DFT results

compound & symmetry & system & method & remark & result \\
\hline
tetragonal ditin(II) oxide sulfate (Sn$_2$O(SO$_4$)) & P$\bar{4}$2$_1$c, #114 & chlorine at the oxygen position (Cl$_\text{O}$), Wyckoff 8e, x = 0.15, y = 0.32, z = 0.44 & HSE06 & - & transition level above valence band (+1/-1) 1.79 eV; transition level below conduction band (+1/-1) 2.81 eV \\
B-ditantalum pentoxide & C2/c, #15 & chlorine at an interstitial site (Cl$_\text{i}$), defect formation energy minimized over growth conditions & r2SCAN with HSE06 band edges & further charges may be stable & formation energy with Fermi level in mid gap 4.51 eV \\